First-principles data

SnZrS2Se2 in P-1, #2, Bi atom occupying a Sn lattice site, 1-in-4 replacement; r2SCAN+D3(BJ); lattice constant a: 3.748 Å; lattice constant b: 6.613 Å; lattice constant c: 12.69 Å; mean distance from the doped site to its 6 nearest neighbours: 2.764 Å; change in volume per atom: 1.377 %